Simulation summary

formula; system; theory; nearest surface Ru distance from adsorbate C [Å]; longest C–H bond in the adsorbed species [Å]; C-C bond length of the adsorbed species [Å]
C₂H₅ adsorbed on Ru(0001) with a precoverage of 5.9 CH₃ nm⁻²; surface cell area 1.02 nm²; rev-vdW-DF2; 2.16; 1.14; 1.52